rev-vdW-DF2 run on RhCp(CO)2 adsorbed on Rh(111) precovered with 5.1 H per nm², 1.57 nm² cell finished: shortest adsorbate-surface Rh-Rh bond length = 2.63 Å, shortest C–Rh bond length between adsorbate and surface = 1.93 Å, maximum Rh–C bond distance in the adsorbate = 2.31 Å, longest C-C bond length in the adsorbate = 1.44 Å, intramolecular C–O bond length of the adsorbed species = 1.18 Å